Calculated properties

1. ScAl$_{7}$N$_{8}$ [Cm, No. 8], substitutional Zr on the Al site (Zr$_{\mathrm{Al}}$), ordered compound, not a random alloy, Wyckoff site 2a, 4 × N at d$_{avg}$ = 1.91 Å: HSE (remark: this method missed its lab check on levels) zero-phonon energy for hole capture at a centre of charge 0 4.29 eV, relaxation energy for hole capture in charge state 0 0.83 eV, average vibrational quantum for hole capture by a center of charge 0 73 meV, Huang–Rhys factor (lower bound) for hole capture in the 0 charge state 11.3, classical hole capture barrier (q = 0) 3.62 eV, luminescence band maximum for radiative capture of a hole by the defect with charge 0 3.46 eV
2. anosovite-type Ta$_{3}$N$_{5}$, substitutional Zn on the Ta site (Zn$_{\mathrm{Ta}}$), 8f site, 6-fold N coordination, ⟨d⟩ = 2.09 Å: HSE zero-phonon energy for hole capture at a centre of charge 0 1.15 eV, relaxation energy for hole capture in charge state 0 0.89 eV, average vibrational quantum for hole capture by a center of charge 0 97 meV, classical hole capture barrier (q = 0) 0.02 eV
3. rhombohedral LaAlO3 [R-3c], interstitial Pt: r2SCAN with HSE06 band edges (remark: a lower state may be missing) zero-phonon energy for hole capture at a centre of charge 0 3.42 eV, relaxation energy for hole capture in charge state 0 2.22 eV, average vibrational quantum for hole capture by a center of charge 0 25 meV, classical hole capture barrier (q = 0) 0.16 eV, PL FWHM (300 K, hole capture, initial charge 0) 0.83 eV
4. zinc-blende GeSi [F-43m], Gd on Ge's site: HSE (remark: not converged with the cell's size; a charge may not be stable; not checked against measurements) 0–0 transition energy for electron capture starting from charge state 0 0.78 eV, d$_{FC}$ (electron capture, initial charge state 0) 0.26 eV, average phonon energy for electron capture in charge state 0 23 meV, lower limit of the Huang-Rhys parameter for electron capture at q = 0 11.3, classical activation energy for non-radiative electron capture by a centre of charge 0 0.27 eV, luminescence band maximum for radiative capture of an electron by the defect with charge 0 0.53 eV
5. zinc-blende GaAs, Co at an interstitial site (Co$_{\mathrm{i}}$): DD-RSH-CAM (remark: a lower state may be missing; a charge may not be stable; this method missed its lab check on levels) 0–0 transition energy for electron capture starting from charge state +2 1.29 eV, d$_{FC}$ (electron capture, initial charge state +2) 0.41 eV, luminescence band maximum for radiative capture of an electron by the defect with charge +2 0.88 eV, PL band width W(300 K) for electron capture by the +2 state 0.34 eV
6. β-Ga$_{2}$O$_{3}$, Mn at an interstitial site (Mn$_{\mathrm{i}}$): DD-RSH-CAM (remark: a lower state may be missing; a charge may not be stable; this method missed its lab check on levels) 0–0 transition energy for electron capture starting from charge state +3 3.83 eV, d$_{FC}$ (electron capture, initial charge state +3) 1.84 eV, luminescence band maximum for radiative capture of an electron by the defect with charge +3 1.99 eV, PL band width W(300 K) for electron capture by the +3 state 0.90 eV
7. zinc-blende AlP, substitutional W on the Al site (W$_{\mathrm{Al}}$): DD-RSH-CAM zero-phonon energy for hole capture at a centre of charge 0 1.73 eV, relaxation energy for hole capture in charge state 0 0.24 eV, average vibrational quantum for hole capture by a center of charge 0 43 meV, Huang–Rhys factor (lower bound) for hole capture in the 0 charge state 5.6, classical hole capture barrier (q = 0) 2.36 eV, luminescence band maximum for radiative capture of a hole by the defect with charge 0 1.50 eV
8. bixbyite In2O3 [Ia-3], interstitial Ag: HSE (remark: a lower state may be missing; this method missed its lab check on levels) 0–0 transition energy for electron capture starting from charge state +2 2.00 eV, d$_{FC}$ (electron capture, initial charge state +2) 0.77 eV, average phonon energy for electron capture in charge state +2 57 meV, lower limit of the Huang-Rhys parameter for electron capture at q = +2 13.5, classical activation energy for non-radiative electron capture by a centre of charge +2 0.49 eV, luminescence band maximum for radiative capture of an electron by the defect with charge +2 1.23 eV
9. cubic GaP, Si at an interstitial site (Si$_{\mathrm{i}}$): r2SCAN with HSE06 band edges (remark: a lower state may be missing; the guest may have taken a host atom's site) 0–0 transition energy for electron capture starting from charge state +1 1.36 eV, d$_{FC}$ (electron capture, initial charge state +1) 1.15 eV
10. alpha-Si3N4 [P31c], Ca on Si's site, on the 6c site with 4 N neighbours at a mean 1.74 Å: r2SCAN with HSE06 band edges + a polaron self-interaction correction 0–0 transition energy for electron capture starting from charge state -1 3.01 eV, d$_{FC}$ (electron capture, initial charge state -1) 0.86 eV, average phonon energy for electron capture in charge state -1 91 meV, lower limit of the Huang-Rhys parameter for electron capture at q = -1 9.5, classical activation energy for non-radiative electron capture by a centre of charge -1 1.33 eV, PL band width W(300 K) for electron capture by the -1 state 0.68 eV
11. ZrSiO$_{4}$ [I4$_{1}$/amd, No. 141], substitutional Ir on the Zr site (Ir$_{\mathrm{Zr}}$): HSE 0–0 transition energy for electron capture starting from charge state 0 3.90 eV, d$_{FC}$ (electron capture, initial charge state 0) 0.80 eV, average phonon energy for electron capture in charge state 0 97 meV, lower limit of the Huang-Rhys parameter for electron capture at q = 0 8.3, classical activation energy for non-radiative electron capture by a centre of charge 0 3.00 eV, luminescence band maximum for radiative capture of an electron by the defect with charge 0 3.10 eV
12. rutile GeO2 [P42/mnm], P on O's site: r2SCAN with HSE06 band edges (remark: this method missed its lab check on levels) zero-phonon energy for hole capture at a centre of charge -1 3.56 eV, relaxation energy for hole capture in charge state -1 1.02 eV, average vibrational quantum for hole capture by a center of charge -1 64 meV, Huang–Rhys factor (lower bound) for hole capture in the -1 charge state 16.0, classical hole capture barrier (q = -1) 1.58 eV, PL FWHM (300 K, hole capture, initial charge -1) 0.66 eV
13. t-ZrO$_{2}$, substitutional Mn on the Zr site (Mn$_{\mathrm{Zr}}$): DD-RSH-CAM (remark: this method missed its lab check on levels) 0–0 transition energy for electron capture starting from charge state -1 3.92 eV, d$_{FC}$ (electron capture, initial charge state -1) 2.06 eV, average phonon energy for electron capture in charge state -1 64 meV, lower limit of the Huang-Rhys parameter for electron capture at q = -1 32.3, classical activation energy for non-radiative electron capture by a centre of charge -1 0.42 eV, luminescence band maximum for radiative capture of an electron by the defect with charge -1 1.86 eV
14. AlSb [F$\bar{4}$3m, No. 216], substitutional Sn on the Sb site (Sn$_{\mathrm{Sb}}$): HSE (remark: may be too deep; a lower state may be missing; not checked against measurements) 0–0 transition energy for electron capture starting from charge state 0 1.54 eV, d$_{FC}$ (electron capture, initial charge state 0) 0.19 eV, average phonon energy for electron capture in charge state 0 35 meV, lower limit of the Huang-Rhys parameter for electron capture at q = 0 5.4, classical activation energy for non-radiative electron capture by a centre of charge 0 2.45 eV, luminescence band maximum for radiative capture of an electron by the defect with charge 0 1.35 eV
15. wurtzite InN [P63mc], Ru on In's site: DD-RSH-CAM (remark: an unsure finite-size correction; this method missed its lab check on levels) zero-phonon energy for hole capture at a centre of charge +2 0.45 eV, relaxation energy for hole capture in charge state +2 0.41 eV, average vibrational quantum for hole capture by a center of charge +2 72 meV, Huang–Rhys factor (lower bound) for hole capture in the +2 charge state 5.7, classical hole capture barrier (q = +2) 0.00 eV
16. tetragonal PbTiO$_{3}$, substitutional W on the Ti site (W$_{\mathrm{Ti}}$): HSE (remark: a less sure level) zero-phonon energy for hole capture at a centre of charge +1 2.33 eV, relaxation energy for hole capture in charge state +1 0.84 eV, average vibrational quantum for hole capture by a center of charge +1 87 meV, Huang–Rhys factor (lower bound) for hole capture in the +1 charge state 9.7, classical hole capture barrier (q = +1) 0.67 eV, luminescence band maximum for radiative capture of a hole by the defect with charge +1 1.50 eV